First-principles data

With r2SCAN+rVV10, we obtain for trigonal InBi$_4$Te$_7$ (P$\bar{3}$m1) a mass per unit volume of 7.48 g/cc, an energy relative to the most stable decomposition products of 17 meV atom⁻¹, a cohesive energy E$_c$ of 2.78 eV per atom and a Fermi-level density of states of 0.34 per eV per atom.
With r2SCAN, from the Fermi surface, we obtain for rhombohedral Ni$_3$Se$_2$ (R32) a mean intraband plasma frequency of 3.28 eV.
Calculations on rhombohedral VTiO$_3$ (R3c) with r²SCAN yield an average volume per atom of 10 Å^3/atom.
Calculations on the (121) surface of TaMo4 (I4/m) with r²SCAN yield a specific surface energy of 3.3 J/m^2.
Calculations on the (111) face of tetragonal Mn$_3$Ta$_5$ (P4/mmm) (non-spin-polarized) with r²SCAN yield a specific surface energy of 3.2 J/m^2.
With r²SCAN, we obtain for the (111) face of tetragonal Pt$_2$Ge (I4/mmm) a vacuum work function of 5.0 eV.
With r2SCAN, with independent particles, we obtain for Fe2NiB (Pnma) (gap: HSE06) a thickness giving an optical density (OD) of 3 at a wavelength of 193 nm of 59 nm, a n$_{film}$(193 nm) of 1.48 and a film extinction coefficient at 193 nm of 1.86.
Calculations on BaSrNbSiO6 (F-43m) with PBEsol (remark: the magnetic order is undecided) yield a maximum local magnetic moment of 0.45 μ_B, a spontaneous magnetization of 0.10 T, an absolute spin polarisation at the Fermi level of 82 % and a min(E$_{non}$-FM) − E$_{FM}$ of 3 meV per magnetic atom.